Calculated properties

formula; space group; system; functional; remark; result; experimental value
GeSi3 (11-20); R3m; 9.7 Å film, hydrogen-capped; PBE; -; CBM depth below vacuum 3.47 eV; -
HgSbSe2S; -; ultrathin sheet; PBE; doubtful: it includes the strain energy of another functional's geometry; mixing energy relative to isostructural HgSbS3 and HgSbSe3 sheets 2.949 meV atom⁻¹; -
Ba2SrHfTi2O9; P3m1; -; r2SCAN; doubtful: it includes the strain energy of another functional's geometry; formation energy from the elements -3.54 eV atom⁻¹; -
In3P2As; P3m1; (11-20) surface, 4.3 Å film; PBE; -; theoretical Eg 1.73 eV; -
Rb2TeSe4; C2/m; Nb replacing Te (NbTe), 25% Nb; PBE0@PBE; -; "theoretical largest Eg near the Fermi energy 1.231 eV; theoretical highest occupied to lowest unoccupied eigenvalue gap 1.231 eV; net μ_spin per cell 1 Bohr magnetons; maximum atom-resolved spin moment 0.671 Bohr magnetons"; -
Ge3Si3N8; Pm; neutral Ge monovacancy (VGe) (site 3 of 3), 28-atom cell, from the pure elements; RPBE; doubtful: it includes the strain energy of another functional's geometry; E_form 8.46 eV; -
CdHgZn2S4 (010); Cm; 9.9 Å film; PET-MAD-S 1.6 (machine-learned potential); -; specific surface energy 0.31 J m-2; -
Ba3HfPb2O9; P4/mmm; neutral O monovacancy (VO) (site 4 of 4), 30-atom cell, from the pure elements; PBEsol; doubtful: two programs disagree under PBEsol; E_form 3.73 eV; -
Cs2CuF6; Fm-3m; O substituting for F, 4.17% O; PBEsol; -; maximum atom-resolved spin moment 0.467 Bohr magnetons; -
GeCrTe3; -; Al replacing Cr (AlCr) in a sheet, 25% Al; HSEsol; -; ionization potential (IP) 5.41 eV; -
Sc3GaInN5; Fmm2; -; r2SCAN; -; conduction-band effective mass 0.32 m_0; -
geikielite (MgTiO3); R-3; -; HSE06; -; theoretical Eg 5.20 eV; band gap 3.7 eV (geikielite)
3C-silicon carbide; F-43m; -; r2SCAN; -; theoretical Eg 1.74 eV; band gap 2.3 eV (β, sphalerite, 298 K)
B1 calcium selenide; -; Bi replacing Ca (BiCa), 1 in 16; vdW-DF-cx; doubtful: it includes the strain energy of another functional's geometry; ΔE_sub 5.13 eV; -
gallium antimonide (110); -; 17.3 Å film; HSE06@PBE; -; CBM depth below vacuum 3.76 eV; electron affinity 4.06 eV (single crystal, (110) face, photoelectric threshold minus gap)
LiPt; P-6m2; -; PBEsol; -; Fermi-surface average of vF 8.685 10⁵ m/s; -